crystal  space group  system  theory  strain energy Es [meV atom⁻¹]  half-trace of the in-plane stress tensor (compression negative) [GPa]
ScB2N3  Cm  +1.5% biaxial strain in the (001) plane  SevenNet-0 (machine-learned potential)  3.853  4.715